First-principles data

TiCu (R-3m) by EAM (force field) (remark: doubtful: it relaxed to a cell whose proportions differ from the given one's by over 8%) => Voigt–Reuss–Hill shear modulus 29.02 GPa, E_Hill 78.65 GPa, c11 159.9 GPa, c12 71.05 GPa, c13 51.78 GPa, c33 147.4 GPa; vs experiment: TiCu (amorphous): Young's modulus 96.7 GPa (293 K)
3R-tungsten disulfide by SevenNet-l3i5+D3(BJ) (machine-learned potential) => Voigt–Reuss–Hill shear modulus 32.97 GPa, E_Hill 84.50 GPa, c11 206.0 GPa, c12 92.21 GPa, c13 17.43 GPa, c33 57.79 GPa; vs experiment: WS2 (P63/mmc): Young's modulus 302.4 GPa (monolayer)
CSi7 (P-4m2, #115) by SevenNet-0 (machine-learned potential) => Voigt–Reuss–Hill shear modulus 41.52 GPa, E_Hill 109.3 GPa, c11 138.0 GPa, c12 66.48 GPa, c13 83.05 GPa, c33 159.6 GPa
Na2TaNbO6 (Fm-3m, #225) by MACE-MPA-0 (machine-learned potential) => Voigt–Reuss–Hill shear modulus 99.45 GPa, E_Hill 252.5 GPa, c11 393.8 GPa, c12 76.89 GPa, c44 72.14 GPa, ν (Hill average) 0.270
Al3PAs2 (P3m1) by MACE-MPA-0 (machine-learned potential) => Voigt–Reuss–Hill shear modulus 37.22 GPa, E_Hill 97.81 GPa, c11 145.8 GPa, c12 62.92 GPa, c13 53.88 GPa, c33 155.6 GPa
SrMg2Bi2 (P-3m1) by DFT (r2SCAN) => Voigt–Reuss–Hill shear modulus 25.84 GPa, E_Hill 62.94 GPa, c11 73.91 GPa, c12 22.23 GPa, c13 19.16 GPa
Hg2SSe (P3m1, #156) by PET-MAD-S 1.6 (machine-learned potential) => Voigt–Reuss–Hill shear modulus 13.34 GPa, E_Hill 36.72 GPa, c11 67.89 GPa, c12 43.69 GPa, c13 35.69 GPa, c33 79.90 GPa
Sn2Sb2Te5 (P-1, #2), P-1 ordered phase, 50% dissimilar pairs by PET-MAD-S 1.6 (machine-learned potential) => Voigt–Reuss–Hill shear modulus 18.40 GPa, E_Hill 44.13 GPa, highest Γ-point phonon frequency of the simulation cell 148.7 1/cm, energy relative to the ordered Cm structure -3.345 meV/atom, ν (Hill average) 0.199, longitudinal acoustic velocity (polycrystalline average) 2.852 km/s